DFT results

Crystal	Symmetry	System	Functional	Remark	Computed smallest valence-to-conduction band gap at the same k-point [eV]
Ge2SbAsTe5	P3m1	-1% (0001) biaxial strain	PBE0@PBE	doubtful: the step to a band edge, which was taken from another method's bands, may not hold here	0.966